With ωB97M-V//ωB97X-D3(BJ), we obtain for the gas-phase dissociation Ti(NEtMe)⁻ → Ti + NEtMe⁻ (remark: not checked against measurements; a ground state's spin is unsure) a ΔE_diss(0 K) of 2.85 eV.
Calculations on the gas-phase dissociation GaMe3(PMe3)⁺ → GaMe3 + PMe3⁺ with ωB97M-V//ωB97X-D3(BJ) (remark: not checked against measurements) yield a ΔE_diss(0 K) of 1.01 eV.
Calculations on the reaction MoOCl2⁺(g) → MoOCl⁺(g) + Cl(g) with ωB97M-V//ωB97X-D3(BJ) (remark: not checked against measurements) yield a ΔE_diss(0 K) of 3.33 eV.
With ωB97M-V//ωB97X-D3(BJ), we obtain for the dissociation of gaseous Ru(OAc)3⁻ into Ru(OAc)2⁻ and OAc (remark: not checked against measurements) a ΔE_diss(0 K) of 4.20 eV.
Calculations on the gas-phase dissociation MoCl5(NHtBu)⁺ (rearranged) → MoCl4(NHtBu)⁺ + Cl with ωB97M-V//ωB97X-D3(BJ) (remark: not checked against measurements; the ion is at best metastable) yield a ΔE_diss(0 K) of 1.72 eV.
Calculations on the reaction W(O)H2⁺(g) → W(O)H⁺(g) + H(g) with ωB97M-V//ωB97X-D3(BJ) (remark: not checked against measurements) yield a ΔE_diss(0 K) of 2.85 eV.
With ωB97M-V//ωB97X-D3(BJ), we obtain for the gas-phase dissociation Mo(MeCp)(CO)2⁺ → Mo(MeCp)(CO) + CO⁺ (remark: not checked against measurements; a ground state's spin is unsure) a ΔE_diss(0 K) of 9.49 eV.
Calculations on the gas-phase dissociation GeFBr3⁻ → GeFBr2⁻ + Br with ωB97M-V//ωB97X-D3(BJ) (remark: not checked against measurements) yield a ΔE_diss(0 K) of 1.42 eV.
Calculations on loss of CF3⁺ from gaseous Si(CF3)F⁺ to leave neutral SiF with ωB97M-V//ωB97X-D3(BJ) (remark: not checked against measurements) yield a ΔE_diss(0 K) of 2.34 eV.
Calculations on the gas-phase dissociation AlF3(NCMe)⁺ → AlF2(NCMe)⁺ + F (NCMe: acetonitrile) with ωB97M-V//ωB97X-D3(BJ) (remark: not checked against measurements; unsure, as CCSD(T) disagrees) yield a ΔE_diss(0 K) of 0.89 eV.
With ωB97M-V//ωB97X-D3(BJ), we obtain for the gas-phase dissociation Si(OMe)3(OAc)⁺ → Si(OMe)2(OAc)⁺ + OCH3 (remark: not checked against measurements) a ΔE_diss(0 K) of 1.08 eV.
Calculations on the gas-phase dissociation AlMe2(NMe2)⁺ → AlMe(NMe2)⁺ + CH3 with ωB97M-V//ωB97X-D3(BJ) (remark: not checked against measurements) yield a ΔE_diss(0 K) of 2.10 eV.
Calculations on the gas-phase dissociation ZrCp(OH)⁺ → Zr(OH)⁺ + Cp with ωB97M-V//ωB97X-D3(BJ) (remark: not checked against measurements) yield a ΔE_diss(0 K) of 5.05 eV.
Calculations on anion dissociation (IrClBr⁻ → IrCl + Br⁻, gas phase) with ωB97M-V//ωB97X-D3(BJ) (remark: not checked against measurements) yield a ΔE_diss(0 K) of 3.19 eV.
With ωB97M-V//ωB97X-D3(BJ), we obtain for the gas-phase fragmentation of SiHCl3⁺ to Cl⁺ and neutral SiHCl2 (remark: not checked against measurements) a ΔE_diss(0 K) of 6.47 eV.
With ωB97M-V//ωB97X-D3(BJ), we obtain for the gas-phase dissociation Ir(thd)(CO)2⁻ → Ir(CO)2⁻ + thd (thd: 2,2,6,6-tetramethyl-3,5-heptanedionato) (remark: not checked against measurements) a ΔE_diss(0 K) of 3.46 eV.
Calculations on the gas-phase dissociation ZrCp2Me⁻ → ZrCpMe⁻ + Cp with ωB97M-V//ωB97X-D3(BJ) (remark: not checked against measurements; a ground state's spin is unsure) yield a ΔE_diss(0 K) of 4.56 eV.
Calculations on the breakup of the free negative ion Si2H5Cl⁻ into Si2H5⁻ and Cl fragments (parent molecule: chlorodisilane) with ωB97M-V//ωB97X-D3(BJ) (remark: not checked against measurements) yield a ΔE_diss(0 K) of 2.83 eV.
Calculations on the reaction TiF(NH2)⁺(g) → Ti(NH2)⁺(g) + F(g) with ωB97M-V//ωB97X-D3(BJ) (remark: not checked against measurements) yield a ΔE_diss(0 K) of 5.64 eV.
Calculations on TeI4⁺(g) dissociating from its rearranged geometry to TeI3⁺(g) and I(g) with ωB97M-V//ωB97X-D3(BJ) (remark: not checked against measurements) yield a ΔE_diss(0 K) of 0.35 eV.
Calculations on the gas-phase dissociation Ta(iPr)F4⁻ → TaF4 + iPr⁻ with ωB97M-V//ωB97X-D3(BJ) (remark: not checked against measurements) yield a ΔE_diss(0 K) of 3.98 eV.
Calculations on the gas-phase dissociation B(vinyl)⁺ → B⁺ + C2H3 with ωB97M-V//ωB97X-D3(BJ) (remark: not checked against measurements) yield a ΔE_diss(0 K) of 4.06 eV.
Calculations on the breakup of the free negative ion FeO(OH)2⁻ into Fe(OH)2⁻ and O fragments with ωB97M-V//ωB97X-D3(BJ) (remark: not checked against measurements; unsure, as CCSD(T) disagrees; the double hybrid and the other functionals disagree) yield a ΔE_diss(0 K) of 4.27 eV.
With ωB97M-V//ωB97X-D3(BJ), we obtain for the gas-phase dissociation GeCl2(NCMe)⁺ → GeCl(NCMe) + Cl⁺ (NCMe: acetonitrile) (remark: not checked against measurements) a ΔE_diss(0 K) of 8.62 eV.
Calculations on the gas-phase dissociation IrCp(CO)(PF3)⁺ → Ir(CO)(PF3) + Cp⁺ with ωB97M-V//ωB97X-D3(BJ) (remark: not checked against measurements) yield a ΔE_diss(0 K) of 5.21 eV.
With ωB97M-V//ωB97X-D3(BJ), we obtain for the gas-phase dissociation Hf(NMe2)2(OMe)⁻ → Hf(NMe2)2⁻ + OCH3 (remark: not checked against measurements) a ΔE_diss(0 K) of 5.12 eV.
Calculations on anion dissociation (SbHCl2⁻ → SbHCl + Cl⁻, gas phase) with ωB97M-V//ωB97X-D3(BJ) (remark: not checked against measurements) yield a ΔE_diss(0 K) of 1.52 eV.
Calculations on anion dissociation (WCl2⁻ → WCl + Cl⁻, gas phase) with ωB97M-V//ωB97X-D3(BJ) (remark: not checked against measurements; a ground state's spin is unsure) yield a ΔE_diss(0 K) of 3.12 eV.
With ωB97M-V//ωB97X-D3(BJ), we obtain for the gas-phase dissociation SiH(OEt)3⁺ → SiH(OEt)2⁺ + OEt (remark: not checked against measurements; a structure keeps a stray imaginary mode) a ΔE_diss(0 K) of 1.78 eV.
Calculations on the gas-phase fragmentation of CF3CH2I⁺ to F⁺ and neutral CH2ICF2 (parent molecule: 1,1,1-trifluoro-2-iodoethane) with ωB97M-V//ωB97X-D3(BJ) (remark: not checked against measurements) yield a ΔE_diss(0 K) of 12.90 eV.
Calculations on the gas-phase dissociation PbMe⁻ → Pb + CH3⁻ with ωB97M-V//ωB97X-D3(BJ) (remark: not checked against measurements; an atom's spin-orbit lowering may be too small) yield a ΔE_diss(0 K) of 2.14 eV.
Calculations on loss of CO⁺ from gaseous CoBr(CO)⁺ to leave neutral CoBr with ωB97M-V//ωB97X-D3(BJ) (remark: not checked against measurements; the double hybrid and the other functionals disagree) yield a ΔE_diss(0 K) of 7.06 eV.